Simulation summary

- a-SiO<sub>2</sub> with a surface OH coverage of 4.1 per nm², reaction O-H* + Hf(NEtMe)4 → O-Hf(NEtMe)3* + HNEtMe (Hf(NEtMe)4 = tetrakis(ethylmethylamido)hafnium) at a full inhibitor layer of (dimethylamino)trimethylsilane (bound by SiMe3(NMe2) + H* → SiC3H9* + C2H7N; 2.8 per nm²), less one molecule per cell,, A = 1.45 nm², P = 10 Pa: transition-state theory on r2SCAN+rVV10 (remark: not checked against measurements; from a constrained structure, not a true saddle; one patch of a glass that a learned potential made; the slab has a lower form; with estimated vibrations) Arrhenius activation energy for reaction from the adsorbed state (250 °C) 0.33 eV, log10 of the forward prefactor in s⁻¹ at 250 °C, with the adsorbed state as the initial state 8.7, log10 of the rate constant from the adsorbed state in s⁻¹ at 250 °C 5.5, log10(k_−1/s⁻¹) for the reverse step at 250 °C -0.9, log10 of the reactive uptake coefficient at 250 °C -8.1